[r²SCAN+rVV10] Ir(111), with a quarter layer of O in fcc hollows (2×2), surface Ir atom (bonded to 9 Ir, and to Cl and W of the adsorbate; 1.2 Å below the adsorbate-free surface's top heavy atom) beside reacted WOCl4 (split into Cl3OW (on Ir and O) and Cl (on Ir)), coverage 0.98 per nm² (remark: other products may be lower): shortest Ir–Ir bond length = 2.66 Å, maximum Ir–Ir bond length = 2.82 Å, surface–adsorbate Ir–Cl bond length = 2.66 Å, surface–adsorbate Ir–W bond length = 3.20 Å